At the DD-RSH-CAM level, Pd_B in zinc-blende boron phosphide shows a full width at half maximum of the emission band at 300 K for electron capture at charge +1 of 0.23 eV.
At the harmonic transition-state theory on RPBE//rev-vdW-DF2 level, the reaction CH3* → CH2* + H* on Si-terminated C54-TiSi2(111) precovered with 10.3 CH3 per nm² (periodic surface cell of 1.36 square nanometres) (remark: the surface itself rearranges; the layer rearranges into a lower form than its reference; the layer has a lower arrangement that the search missed; counts from the reactant's rearranged layer; may include a further rebuilding of the surface) shows a log10(k_1/s⁻¹), forward step, T = 200 °C of 4.1, a log10(k_1/s⁻¹), forward step, T = 300 °C of 5.7 and a log10(k_1/s⁻¹), forward step, T = 400 °C of 6.8.
According to B2GP-PLYP-D3(BJ)//ωB97X-D3(BJ), the gas-phase dissociation MgCp(NHtBu) → MgCp + NHtBu (remark: not checked against measurements) has a bond dissociation energy at 0 K of 3.31 eV.
According to r2SCAN+rVV10, perovskite CaTiO3 with 1 Mg and 1 W both substituting for Ti per 8 formula units (most favorable arrangement found, cell and ions relaxed, space group P1, referred to pseudo-cubic axes a ≤ b ≤ c) (remark: not checked against measurements) has a unit-cell dimension a of 3.814 angstrom, a lattice parameter b of 3.826 angstrom, a lattice constant c of 3.831 angstrom, a cell volume per formula unit of 55.90 Å^3, an avg. ∠M–X–M (X = anion linking MX₆ octahedra) of 153.4 degrees and a maximum absolute deviation of the lattice angles α, β, γ from 90° of 1.2 degrees.
At the one-shot HSE06 on r2SCAN+rVV10 orbitals and geometries level, a free-standing (010) film of 12 cation layers cut from θ (C2/m) Al2O3 (indexed on a 11.8 × 2.9 × 5.6 Å cell, bare) (remark: this method missed its lab check; the k-mesh can miss a band edge) shows an IP (bulk VBM, average of both sides) of 9.34 eV.
At the HSE06 ΔSCF on r2SCAN geometries level, a nearest-neighbor Si_Ge–Si_Ge pair in α-quartz germania (P3121, No. 152) (charge 0, atom: O with 2 Si at 1.62 to 1.63 Å, 1.6 Å from the defect) (remark: such values missed their lab check) shows a ΔBE(O 1s) vs. defect-free bulk of 0.26 eV.
At the r2SCAN level, an In atom (bonded to 6 O; 3.53 Å from the defect) at an O vacancy (charge 0; the missing O was bonded to 1 In, 1 Ga and 1 Zn; nearest metals In at 1.3 Å, Ga at 1.7 Å, Zn at 3.2 Å, In at 3.4 Å and Zn at 3.5 Å) in amorphous In-Ga-Zn-O (In:Ga:Zn = 1:2:1) (remark: not checked against measurements; a learned potential made the glass; includes a lasting rearrangement of the glass; with the core hole its sign may differ) shows an initial-state ΔBE(In 1s) vs. the In mean in the defect-free film of 0.16 eV and an initial-state In 1s core-level binding energy shift relative to the same atom in the defect-free structure of -0.01 eV.
According to LDA, Pca2₁ ZrO2 with 3.12% Y on cation sites and 1.56% Cl on anion sites (no applied stress, one SQS realization with cell contents Zr31YO63Cl) (remark: not checked against measurements) has an isotropic aggregate bulk modulus, (K_V + K_R)/2 of 215 GPa and a modulus of rigidity (Hill average) of 106 GPa.
According to dielectric-dependent range-separated hybrid r2SCAN, a freestanding 2H-phase WSe2 monolayer with one W atom replaced by Mo under 2% in-plane biaxial tension has a stable charge state at midgap Fermi level of 0.00 e and a single stable charge state of 0.00 e.
At the transition-state theory on HSE06-D3(BJ)//r2SCAN+rVV10 with a CCSD(T) cluster correction level, the reaction I* + H* → HI(g) (recombinative desorption) at two bonded surface atoms (Ge-I and Sn-H) on otherwise H-covered Ge(110) (1.36 nm² cell) (remark: r2SCAN+rVV10 missed its lab check on barriers; the products lie above the transition state) shows a log10(k/s⁻¹) at 300 °C of -2.0, a log10(k/s⁻¹) at 400 °C of 0.3 and a log10(k/s⁻¹) at 500 °C of 1.9.
At the r2SCAN molecular dynamics level, one impact of a neutral 75 eV Ar atom on clean (110)-oriented molybdenum surface (normal incidence, impact parameters 0.87 Å to top-layer Mo and 0.84 Å to Mo at depth 2.1 Å, slab at 0 K, depth measured from the topmost host atom, positive inward) (remark: one trajectory, not a mean) shows an instantaneous penetration depth of the projectile at 0.7 fs of -4.12 angstrom, an instantaneous penetration depth of the projectile at 4.1 fs of -3.47 angstrom, an instantaneous penetration depth of the projectile at 7.5 fs of -2.82 angstrom, an instantaneous penetration depth of the projectile at 10.9 fs of -2.17 angstrom, an instantaneous penetration depth of the projectile at 14.4 fs of -1.52 angstrom and an instantaneous penetration depth of the projectile at 18.4 fs of -0.90 angstrom.
At the PBEsol level, diffusion of the pair of substitutional Ge and a vacancy on Si sites in bulk C11b WSi2 (remark: not checked against measurements) shows an activation energy for migration of 0.82 eV.
At the PBE0-D3(BJ) on r2SCAN+rVV10 geometries level, the reaction Si-N + HBr → Si-Br + H-N of one molecule with one Si-N bond in Si4O5N2 (amorphous) (cleavage of one typical 1.73 Å bond between the attacked Si (bonded to 2 O, 2 N) and N (bonded to 3 Si, at 107° and 129° to the cleaved bond)) (remark: the same calculation in r2SCAN+rVV10 missed its lab check on reaction energies; a learned potential made the glass; the attacked bond doesn't fully break) shows an energy of reaction from the separated gas molecule and glass, negative when energetically favored of 1.23 eV.
At the optB88-vdW//rev-vdW-DF2 level, HCO* → CH* + O* on Si-terminated HfSi(210) (b < c < a) (remark: not checked against measurements) shows a ΔE_rxn (species adsorbed separately) of -1.65 eV.
At the r2SCAN level, a nearest-neighbor H_i–Ta_Zr pair in monoclinic zirconium dioxide (lowest-energy configuration for each charge state) (remark: not checked against measurements) shows a defect relaxation volume for q = 0 of -3.1 Å^3, a biaxial strain coefficient of the formation energy, (001) plane, tensile strain positive, charge state q = 0 of 3 meV/% and a strain derivative of the defect formation energy under uniaxial tension along [100], charge state 0 of 5 meV/%.
According to r2SCAN-D4/SMD//B3LYP-D4, the hydrolytic splitting of the Ge–Ge bond of the Ge model cluster GeH(OH)2-GeH3 in water with the help of NH3 (3 additional explicit water molecules, 1 M etchant, associative mechanism) (remark: this method missed its lab check) has a ΔG(separated reactants → reactant complex) at 25 °C of 12.6 kJ/mol, a G(first intermediate, adduct) − G(separated reactants) at 25 °C of 44.1 kJ/mol, a Gibbs free energy of TS2 (Ge–Ge bond cleavage) relative to the separated reactants at 25 °C of 92.7 kJ/mol, a ΔG of the second intermediate vs. separated reactants (bond broken, new group bound to the center, 25 °C) of 80.1 kJ/mol, a free energy of the H-transfer transition state TS3 relative to the isolated reactants at 25 °C of 84.2 kJ/mol and a G(product complex) − G(separated reactants) at 25 °C of 7.0 kJ/mol.
At the PBEsol ΔSCF on r2SCAN+rVV10 geometries level, an O atom (bonded to C) of intact adsorbed CoCp(CO)2 on fluorinated (-111) surface of monoclinic HfO2 with 18.3 F atoms per nm² (areal coverage of 0.76 per square nanometer) (remark: not checked against measurements; the surface is metastable, as it has a lower form; a bond of the surface opens) shows a core-level O 1s binding-energy shift (relative to O bonded to C in gaseous CoCp(CO)2) of 0.32 eV.
According to ωB97X-D3(BJ), a reaction intermediate along the gas-phase insertion pathway from CoCl2 and SiF2 to Co(SiClF2)Cl (quartet, with both the old and the new bonds) has a relative entropy at 298 K and 1 bar (vs. separated reactants) of -140.1 J/(mol K), a q_Hirshfeld (first reactant fragment) of 0.00 e and a N_α − N_β on the first reactant fragment of 2.85.
According to r2SCAN+rVV10, an O atom (in C12H9Co2O6; bonded to C; one of 3 alike) of reacted dicobalt hexacarbonyl tert-butylacetylene (split into C12H9Co2O6 (on N and Si) and H (on N)) on β-Si3N4 (0001) surface without adsorbates (areal coverage of 0.67 per square nanometer) (remark: the surface is metastable, as it has a lower form; other products may be lower) has a bonded O–C distance of 1.14 angstrom and a z coordinate relative to the highest non-hydrogen atom of the slab without adsorbate of 4.6 angstrom.
According to transition-state theory on r2SCAN+rVV10, the reaction Si-H + HBr → Si-Br + H2 of one molecule with one Si-H bond in hydrogenated amorphous silicon carbide (a-SiC:H, 42 at.% H, Si40C44H60 cell) (one 1.48 Å bond chosen as representative, whose attacked Si has 1 H, 1 C and 2 Si neighbours and whose leaving H has 1 Si) (remark: not checked against measurements; the glass is a bond-switching model; other bonds change too; may be several orders of magnitude too high; the highest of 2 saddles; includes a lasting rearrangement of the glass; a higher saddle may lie on the way; no tunnelling or back reaction) has a log10 of the reaction rate per bond in s⁻¹ at 25 °C, in equilibrium with the gas at 1 bar of -25.2.
According to RPBE//rev-vdW-DF2, atomically adsorbed chlorine on F-covered NbSi2(10-12) (Si-terminated, initial F coverage 13.7 per nm²) (periodic surface cell of 1.53 square nanometres) (remark: the same calculation in rev-vdW-DF2 missed its lab check on clean surfaces; the surface itself rearranges; may include a further rebuilding of the surface) has an adsorbate binding energy (negative = attractive) of -2.36 eV and a change in adsorption energy relative to the clean surface (positive = weaker binding) of 0.86 eV.
At the HSE06 on r2SCAN+rVV10 geometries level, the SnS-type SnGeSeTe monolayer with an upper Ge–Se sublayer and a lower Sn–Te sublayer (after relaxation of an initially polar structure) (remark: not checked against measurements; another form is lower than the polar one) shows a valence band maximum relative to the vacuum above, at 0.80 of the way from Γ to X of -4.811 eV and an E_C(Y) − E_vac,top of -3.653 eV.
At the ωB97X-D3(BJ) level, gaseous SiHF2N(CH3)2 shows a permanent dipole moment of 2.66 D.
According to ωB97M-V/C-PCM//B3LYP-D4, Si–O bond cleavage in SiF3-OSi(OH)3 (a cluster model of SiO2) by H3PO4 together with H3O⁺ in aqueous solution (3 additional explicit solvent waters, etchant standard state 1 mol/L, etchant pieces together from the start, second alternative route, associative) (remark: this method missed its lab check) has an overall free-energy barrier ΔG‡ (25 °C, largest climb from the reactants or any earlier minimum) of 74.7 kJ/mol.